DFT results

compound  symmetry  system  method  remark  result
Ga2PAs  Pmn21  (100) surface, 7.9 Å film  GGA-PBE  -  electron affinity χ 3.97 eV
CdHgZnTe₃  #44  (010) slab, 4.5 Å film  r2SCAN meta-GGA  -  mean nearest-neighbour distance 2.678 angstrom; film thickness (nucleus to nucleus) 2.779 angstrom; shortest interatomic contact 2.568 angstrom
YVS₆  #6  freestanding sheet, 2 layers  rVV10  -  mean density of states in a window of roughly ±0.2 eV centred on EF 0.312 states/eV per atom
ordered HfSe₁.₅S₀.₅  #164  -  LAK  -  hole effective mass (harmonic mean over directions) 0.482 m0
CrFeCoZn  F-43m  (110) surface, 8.2 Å film  DFT-LDA  doubtful  mean density of states in a window of roughly ±0.2 eV centred on EF 1.194 states/eV per atom; spin polarisation near the Fermi level -17.64 %; maximum spin magnetic moment on a single atom 2.955 Bohr magnetons
Al3PAs2  Imm2  neutral P interstitial, 54-atom cell, from the pure elements  GGA-PBE  doubtful: it includes the strain energy of another functional's geometry  defect formation enthalpy ΔHf 3.31 eV
MoSSe  P-6m2  Sb substituting for Mo (next to 6 S), 1 in 8  PBE+D3(BJ)  doubtful  net magnetic moment of the simulation cell (spin only) 0.185 Bohr magnetons; maximum spin magnetic moment on a single atom 0.035 Bohr magnetons
V₂AlB₂  #65  -  GGA-PBEsol  -  calculated VBM–CBM gap 0.00 eV